bulk crystalline ZnF2 (P42/mnm), etch reaction ZnF2(s) + Hdmae(g) → ZnF(dmae)(g) + HF(g) (dmae = 2-dimethylaminoethoxide) by rev-vdW-DF2//r2SCAN+rVV10 (remark: only r2SCAN+rVV10 has a lab check's verdict) => overall energy of reaction per atom etched 1.91 eV
NH3 adsorbed on Ru(0001) precovered with 3.1 Me-amd per nm², 1.59 nm² cell, Me-amd: N,N'-dimethylacetamidinate by rev-vdW-DF2 => sum of net atomic Bader charges over the adsorbate 0.11 e, ΔΦ_ads -0.23 eV, highest harmonic wavenumber of the adsorbate 3492 cm-1
Si2N2O (Cmc21), Al on Si's site next to Al on Si's site, in its lowest form at each charge by DD-r2SCAN (remark: not checked against measurements) => (+1/0) thermodynamic transition level above the valence band edge 0.89 eV, dε(+1/0)/dP, referenced to the VBM 13 meV/GPa, shift per unit pressure of the (+1/0) trap depth measured from the conduction band edge, EC − ET 50 meV/GPa
MgZnSe2 (P-4m2, tetragonal), silver incorporated on the magnesium sublattice, ordered alloy, at the chemical-potential limit that minimizes the defect formation energy, μ_Ag = -0.15 eV and μ_Mg = -2.88 eV referenced to the elements by r2SCAN+rVV10 with HSE06 band edges (remark: not checked against measurements) => formation energy in the -1 charge state with the Fermi level at the valence band maximum 1.86 eV, defect formation energy at mid-gap 0.39 eV